Calculated properties

gas-phase dissociative ionization e⁻ + SnCl3(SMe) → SnCl3⁺ + SMe + 2 e⁻ by ωB97M-V//ωB97X-D3(BJ) (remark: not checked against measurements) → thermodynamic threshold energy at 0 K 11.41 eV
gas-phase ion-pair formation e⁻ + 1-C6H12 → CH2CHCH2CH2CH2⁺ (rearranged) + CH3⁻ + e⁻, parent molecule: 1-hexene by CCSD(T)//ωB97X-D3(BJ) (remark: not checked against measurements) → thermodynamic threshold energy at 0 K 10.54 eV
gas-phase dissociative ionization e⁻ + Ga(OEt)3 → Ga(OEt)2⁺ + OEt + 2 e⁻ by PBE0-D3(BJ)//ωB97X-D3(BJ) (remark: not checked against measurements; a structure keeps a stray imaginary mode) → thermodynamic threshold energy at 0 K 10.48 eV
the gas-phase dissociative electron attachment e⁻ + MoBr2(CO)2 → MoBr(CO)2 + Br⁻ by PBE0-D3(BJ)//ωB97X-D3(BJ) (remark: not checked against measurements; a ground state's spin is unsure) → thermodynamic threshold energy at 0 K 0.21 eV
gas-phase dissociative electron attachment e⁻ + SeCl(SMe) → Se(SMe)⁻ + Cl by PBE0-D3(BJ)//ωB97X-D3(BJ) (remark: not checked against measurements) → thermodynamic threshold energy at 0 K 0.68 eV
gas-phase ion-pair formation e⁻ + CuCp(NMe3) → CuCp⁻ + NMe3⁺ + e⁻ by ωB97M-V//ωB97X-D3(BJ) (remark: not checked against measurements; a structure keeps a stray imaginary mode) → thermodynamic threshold energy at 0 K 8.52 eV
gas-phase dissociative electron attachment e⁻ + MoCpH2 → MoCpH⁻ + H by r²SCAN-D4//ωB97X-D3(BJ) (remark: not checked against measurements) → thermodynamic threshold energy at 0 K 1.82 eV
the gas-phase dissociative ionization e⁻ + CH2FCF3 → CF3 + CH2F⁺ + 2 e⁻, parent molecule: 1,1,1,2-tetrafluoroethane by B2GP-PLYP-D3(BJ)//ωB97X-D3(BJ) (remark: this method's mean absolute error is over its lab check's limit) → thermodynamic threshold energy at 0 K 13.05 eV